DFT results

When Tl3AsS3 (space group R3m) is calculated with G0W0 with spin-orbit coupling, the calculated band gap E_g is 1.75 eV.
When YHf9Re3Os (space group P63/mmc) is calculated with r²SCAN, the formation energy from the elements is -0.13 eV/atom.
We ran GGA-PBE on InTe-I and found that its density is 5.99 g/cm3, its decomposition energy (negative if stable) is 54 meV per atom, its E_coh is 2.66 eV/atom and its electronic density of states at the Fermi level N(E_F) is 0.034 per eV per atom. Measurements on it find a density of 6.29 g/cm³ (298 K).
When TiMn2Mg3O6 (space group C2) is calculated with r2SCAN+U, the net spin moment is 0.67 μ_B/atom.
We ran r²SCAN on Co16V6Si7 (space group Fm-3m) and found that its density is 7.34 g/cm3, its decomposition energy (negative if stable) is 109 meV per atom, its E_coh is 5.01 eV/atom and its electronic density of states at the Fermi level N(E_F) is 0.70 per eV per atom.
When Mn4Cu5O8 (space group C2/m) is calculated with r²SCAN (remark: the magnetic order is undecided), the net spin moment is 0.00 μ_B/atom.
When AlB2-type CrB2 (space group P6/mmm) (non-spin-polarized) is calculated with r²SCAN, the formation energy from the elements is -0.22 eV/atom. Experiment gives CrB2 (hexagonal, P6/mmm) a formation enthalpy of -129.8 kJ/mol.
We ran r2SCAN+U on CuCoSe2O6 (space group P21/c) and found that its density is 5.44 g/cm3.
We ran r2SCAN+rVV10 on PaCs2F7 (space group Cmme) and found that its formation energy from the elements is -3.75 eV/atom.
When HoH2 (space group Fm-3m) is calculated with r²SCAN, the formation energy from the elements is -0.80 eV/atom. In the lab, it shows a formation enthalpy of -51.7 kcal/mol (298 K).
When TaAl2Zn2N5 (space group Cmc21) is calculated with DD-r2SCANH with spin-orbit coupling, the calculated band gap E_g is 4.00 eV.
We ran r2SCAN+rVV10 on YLi6Sb3 (space group R-3m) and found that its net spin moment is 0.00 μ_B/atom.